| formula | symmetry | case | theory | remark | result |
|---|---|---|---|---|---|
| layered hexagonal (held flat) AlN with Lu on 33.3% of the cation sites | - | clamped to the wurtzite phase's (0001) plane at +1% biaxial strain, one quasi-random Al32Lu16N48 cell | DFT-LDA | not checked against measurements | relative energy (wurtzite film = 0) 221.2 meV per formula unit |
| bare amorphous InGaZnO4 | - | surface Zn atom (bonded to 3 O, and to O of the adsorbate; 1.6 Å below the adsorbate-free surface's top heavy atom) beside intact adsorbed CoCp(CO)2, coverage 0.86 per nm² | r2SCAN ΔSCF on r2SCAN+rVV10 geometries | its lab check passed, but had no case like this; one small patch, and a learned potential made the glass; a bond of the surface opens | XPS chemical shift of Zn 2p3/2 from the substrate component 0.21 eV; Zn 2p3/2 CLS in the initial-state approximation, relative to the substrate peak 0.02 eV; Zn 2p3/2 XPS shift due to final-state effects, measured from the substrate's own peak 0.19 eV |
| aqueous cleavage of the Si-Si bond of Si(SiH3)(NH2)(OH)-SiH3 (a cluster model of silicon with nitrogen) by OH⁻ | - | with 3 extra explicit water molecules and 1 M etchant, via an associative route | DLPNO-CCSD(T)/CBS//B3LYP-D4 plus ωB97M-V/SMD solvation | this method missed its lab check | Gibbs free energy of the product complex relative to the separated reactants at 25 °C -109.3 kJ/mol |
| the fourth transition state in the aqueous cleavage of the Si-O bond of SiF3-OB(OH)3⁻ (a cluster model of borosilicate glass) by water (helped by H3PO4) | - | 3 further explicit waters, etchant at 1 mol/L, associative path; at this point: Si-O forms | B3LYP-D4/C-PCM | - | Si–O distance to the leaving group 1.807 Å; absolute value of the imaginary frequency 72 1/cm; internuclear distance of the nascent Si–O bond 2.976 Å; angle between the incoming and leaving groups at the reaction center 82 deg |
| monoclinic Ga2O3 | - | Pb_{Ga} center, global-minimum configuration found for each charge state | HSE | not checked against measurements | change in defect formation energy at -1.5% volumetric strain under hydrostatic deformation, charge state -1, Fermi level at the VBM 339 meV; change in defect formation energy at +1.5% volumetric strain under hydrostatic deformation, charge state -1, Fermi level at the VBM -336 meV; E_form(ε_biax = -2%) − E_form(ε_biax = 0), (001) plane, q = -1, E_F = E_V 686 meV; E_form(ε_biax = +2%) − E_form(ε_biax = 0), (001) plane, q = -1, E_F = E_V -823 meV; ΔE^f (q = -1, E_F = E_v, σ ∥ [100], ε = -1%) 72 meV; ΔE^f (q = -1, E_F = E_v, σ ∥ [100], ε = +1%) -76 meV |
| zinc-blende SiGe | F-43m | interstitial C, an ordered alloy, charge +1, spin 1/2, about C2v symmetry, nucleus: Si with 4 Ge at 2.38 to 2.40 Å, 5.39 Å from the atom with the most spin, mean of 4 alike | PBEsol on HSE06 geometries | sensitive to the k-mesh; rough, as it's sensitive to the k-mesh; the isotropic part lacks core polarization | Fermi-contact hyperfine coupling a for silicon-29 -4.49 MHz; ²⁹Si dipolar hyperfine coupling T (A∥ = a_iso + 2T) -1.19 MHz |
| gaseous La(OH)2⁻ | - | singlet, anion of: dihydroxolanthanum | r2SCAN-D4//ωB97X-D3(BJ) | - | ΔE(singlet → triplet) excluding zero-point energy 0.20 eV |
| amorphous In-Ga-Zn oxide (In:Ga:Zn = 4:1:1) | - | In atom (neighbours O at 2.16, 2.18, 2.25, 2.26 and 2.29 Å; nearest metal Ga at 3.03 Å; 1.85 Å from the defect) with the most spin in its sphere at an O vacancy (charge +1; the missing O was bonded to 2 In and 1 Ga; nearest metals In at 1.9 Å, In at 2.0 Å, Ga at 2.8 Å, In at 3.2 Å and In at 4.0 Å) | r²SCAN | a learned potential made the glass; it may ionize in a larger cell; this form is never the stable one in HSE06 | l = 0 component of the spin population in the atom's PAW augmentation sphere 0.075 electrons; p contribution to the atom's net spin in its projector augmented-wave (PAW) sphere 0.043 electrons; d-orbital spin population in the atom's PAW sphere 0.009 electrons |
| transition state for CH3C(O)OH + cyclo[OSiH2OSiH2OSiH2] → CH3C(O)OSiH2OSiH2OSiH2OH in the gas phase | - | singlet path; second reactant: a molecular model of a siloxane ring of three Si; surface modeled: silica | ωB97X-D3(BJ) | - | absolute value of the imaginary frequency 134 1/cm; Σq_Hirshfeld (atoms of reactant 1) 0.03 e |
| single Rh atom adsorbed on Ag(111) | - | adsorbed without reacting with the surface | GGA-PBEsol | the same calculation in r2SCAN+rVV10 missed its lab check | adatom binding energy E_b, free-atom reference (positive = bound) 3.40 eV |
| the reaction NHNH* → NHN* + H* on Mo(110) | - | - | r2SCAN+rVV10//rev-vdW-DF2 | the same calculation in rev-vdW-DF2 missed its lab check | transition-state energy relative to the adsorbed reactant 1.21 eV; transition-state level on the energy profile, with the gas-phase reactant as zero -2.79 eV |
| a Ge dangling bond (backed by three Ge) near the interface of HfO2 on Ge(001) | - | 0.7 Å into the Ge from interface 2, the lower (001) face of Ge against HfO2, total charge 0, reaction: Ge• + H2 → Ge-H + H | HSE | one path at one site in one model; the released atom ends up bonded, not free; an end point may not be fully relaxed; may include a change elsewhere in the stack; the path dips below its start; not checked against measurements | initial-state energy, E_IS, with the lone neutral dangling bond and H2 in the gas phase as the energy zero 0.47 eV |